First-principles data

Crystal & Symmetry & Case & Theory & Remark & Result \\
\hline
amorphous Al$_2$O$_3$ surface with OH at an areal density of 7.2 nm⁻² & - & S atom (bonded to O and Al of the surface; accepting an H bond from O) of reacted atomic S (turned into HOS (with OH from the slab, on Al)), coverage 0.90 × 10¹⁴ cm⁻² & r2SCAN on r2SCAN+rVV10 geometries & one small patch, and a learned potential made the glass; the surface is metastable, as it has a lower form; other products may be lower & Bader charge of S (ground state) -0.26 e \\
interstitial hydrogen at the Σ3 (111)[1-10] symmetric tilt grain boundary in RuAl with the CsCl structure & - & areal solute density 1.62 atoms/nm² & r2SCAN meta-GGA & - & shortest H-Ru distance 1.68 Å; shortest H-Al distance 1.90 Å; Bader charge of the H solute -0.52 e; expansion normal to the boundary, relative to the clean one 0.03 Å \\
amorphous-phase SiO$_2$ & - & reaction Si-O + HF → Si-F + H-O of one molecule with one Si-O bond, one scissile bond of 1.63 Å selected for a low-lying transition state, with 4 O around the target Si and 2 Si around the leaving O, whose other bond is at 125° to it & PBE0-D3(BJ) on r2SCAN+rVV10 geometries & a learned potential made the glass & theoretical gap of the cell at Γ (before the molecule comes) 8.24 eV; theoretical gap of the cell at Γ (with the molecule beside it, before it reacts) 8.24 eV; theoretical gap of the cell at Γ (at the transition state) 8.19 eV; theoretical gap of the cell at Γ (in the product) 8.26 eV \\
amorphous indium gallium zinc oxide with an atomic ratio of In:Ga:Zn = 1:3:6 & - & Ga atom (bonded to 4 O; 2.59 Å from the defect) at interstitial H (charge -1; as H on metal; nearest metals Zn at 1.7 Å, Zn at 1.7 Å, Ga at 2.6 Å, Zn at 2.7 Å and Ga at 3.0 Å) & r2SCAN meta-GGA & not checked against measurements; a learned potential made the glass; usually not the lowest form at this charge; without the cell's charged background, about 0.2 eV higher per unit of positive charge; with the core hole its sign may differ & initial-state Ga 1s binding-energy shift (relative to its element's mean in the defect-free film) -0.24 eV; initial-state Ga 1s binding-energy shift (relative to the same atom without the defect) -0.08 eV \\
the asymmetric 73° grain boundary (-1 0 4)/(2 0 1) in D022 Al3Ti & - & - & r2SCAN meta-GGA & - & radius of the largest interstitial hole, to the nearest nucleus 2.41 Å \\
Cu2O(100) with 5.6 bridging OH per nm² (a model of copper's native oxide), carrying the product of O-H* + RuO4 → O-RuO3(OH)* & - & H2 adsorbed, at a gas pressure of 10 Pa, in a 1.43 nm² simulation cell & transition-state theory on r2SCAN+rVV10 & not checked against measurements; the precursor's own reaction is doubtful & log10 of the equilibrium fractional coverage by the intact molecule, ignoring reactions (250 °C) -7.7 \\
In$_2$O$_3$ with an amorphous structure & - & O atom (bonded to 3 In; 2.77 Å from the defect) at an O vacancy holding two H (charge 0; as two H on metals; the missing O was bonded to 4 In; nearest metals In at 2.1 Å, In at 2.4 Å, In at 2.7 Å, In at 2.8 Å and In at 3.5 Å) & HSE06 on r2SCAN geometries & such values missed their lab check; a learned potential made the glass; includes a lasting rearrangement of the glass & quadrupole coupling C_Q of ¹⁷O 4.56 MHz \\
hydrogenated amorphous silicon (a-Si:H) containing 10% hydrogen (H$_{12}$Si$_{108}$ supercell) & - & reaction Si-Si + H2O → Si-OH + H-Si of one molecule with one Si-Si bond, at one representative 2.37 Å bond, attacked Si coordinated to 4 Si, leaving Si coordinated to 4 Si at 90°, 96° and 116° to that bond & r2SCAN+rVV10 & this method missed its lab check on reaction energies; a learned potential made the glass; some cells of the glass have a lower form & reaction energy (from the free gas and the empty glass, negative if favourable) 0.11 eV \\
pristine Si(001)(2×1) & - & band of the Ge-H stretch of GeH bonded to B, Ge and two Si (one mode per cell) at the reacting site after the step BH3(g) → BH2* + H* (at the two atoms of one dimer (bare Ge and bare Ge)), cell area 2.4 nm² & GGA-PBEsol & the product may have lower forms & harmonic wavenumber 1936 cm-1 \\
a free-standing (010) film of 2 cation layers cut from polar orthorhombic (Pca21) HfO2 & - & polar axis c, with 2 H2O taken up on each face per 26 Å² cell & r2SCAN on r2SCAN+rVV10 geometries & not checked against measurements & energy relative to the bulk monoclinic (P21/c) phase and free H2O at 0 K -47.2 meV per cation; energy of the crystal that it was cut from relative to the bulk monoclinic (P21/c) phase 61.7 meV per cation \\
a-TiO$_2$ slab with 4.1 surface OH per nm² & - & reaction O-H* + Hf(NMe2)4 → O-Hf(NMe2)3* + HNMe2 (Hf(NMe2)4 = tetrakis(dimethylamido)hafnium) at a full inhibitor layer of 3-hexyne (bound by hexyne + H* → C6H11*; 2.7 per nm²), less one molecule per cell,, at a gas pressure of 10 Pa, in a 1.46 nm² simulation cell & transition-state theory on r2SCAN+rVV10 & not checked against measurements; from a constrained structure, not a true saddle; one patch of a glass that a learned potential made; the top may be a constrained point on the way into the layer; with estimated vibrations & Arrhenius activation energy of the reaction from the adsorbed state (250 °C) 0.36 eV; log10 of the prefactor of the reaction from the adsorbed state in s⁻¹ (250 °C) 12.1; log10 of the rate constant of the reaction from the adsorbed state in s⁻¹ (250 °C) 8.6; log10 of the reverse rate constant in s⁻¹ (250 °C) -2.3; log10 of the reaction probability per collision (250 °C) -3.1 \\
Cl occupying the oxygen site in a-InGaZnO$_4$ & - & at an O site originally bonded to In at 2.06 Å, Zn at 2.16 Å, In at 2.21 Å, In at 2.24 Å, Fermi level at the conduction band minimum, against ½Cl2 and ½O2 & HISS & a learned potential made the glass; not checked against measurements; one site in one model; the ion has left its site, so it's more like an interstitial near a neutral vacancy; includes a lasting rearrangement of the glass & formation energy (charge -1) 2.45 eV \\
SiC (silicon carbide) & #216 & Hf_Si at the ESF on the (111) plane, defect charge of 0 & r2SCAN meta-GGA & not checked against measurements & segregation energy (on the site nearest the fault plane, negative if bound) -0.194 eV; change in the fault energy per 1% of sites (estimated for a dilute random solution) -4.4 mJ/m² \\
CNH$_2$(a) → NH$_2$(a) + C(a) on the ruthenium (10-15) surface & - & - & harmonic transition-state theory on optB88-vdW//rev-vdW-DF2 & the same calculation in rev-vdW-DF2 missed its lab check on barriers & log10 of the forward rate constant in s⁻¹ (200 °C) 3.8; log10 of the forward rate constant in s⁻¹ (300 °C) 5.5; log10 of the forward rate constant in s⁻¹ (400 °C) 6.7; log10 of the backward rate constant in s⁻¹ (300 °C, per site at unit coverages) -0.8 \\
adsorbed SiH$_3$CH$_3$ on Si-terminated CoSi$_2$(111) & - & - & RPBE//rev-vdW-DF2 & the same calculation in rev-vdW-DF2 missed its lab check & adsorption energy (negative if bound) 0.14 eV; formation energy (against CH4(g), SiH4(g) and H2(g)) 0.46 eV \\
[Ga(C$_2$O$_4$)(H$_2$O)$_4$]⁺ cation in water & - & octahedral, singlet, ligand bound by 2 carboxyl O; ligand, in any protonation state: oxalate & ωB97M-V/SMD//B3LYP-D4 with no outer waters & - & lowest Wiberg bond order from Ga to the ligand's carboxyl O 0.45; highest Wiberg bond order from Ga to the ligand's carboxyl O 0.46; lowest Wiberg bond order from Ga to water 0.37; highest Wiberg bond order from Ga to water 0.39 \\